Hf(NEtMe)4 adsorbed on α-cristobalite SiO2(101) with 2.4 OSiMe3 and 2.4 OH per nm², coverage 0.61 per nm², intact
functional: r²SCAN+rVV10
remark: one of several forms of this termination
closest nonbonded contact between adsorbate Hf and surface H: 3.25 Å
largest change in Hf–N bond distance upon adsorption: 0.011 Å

HfCl4 on H-terminated diamond(100)-(2×1), one H per dimer atom, coverage 0.99 per nm², intact
functional: r²SCAN+rVV10
closest nonbonded contact between adsorbate Hf and surface H: 3.45 Å
largest change in Hf–Cl bond distance upon adsorption: 0.004 Å

Hf(OMe)4 adsorbed on Si(100)-(2×1), with one H on each dimer atom, coverage 0.85 per nm², intact
functional: r²SCAN+rVV10
closest nonbonded contact between adsorbate Hf and surface H: 2.94 Å
largest change in Hf–O bond distance upon adsorption: 0.032 Å
largest change in C–O bond distance upon adsorption: 0.015 Å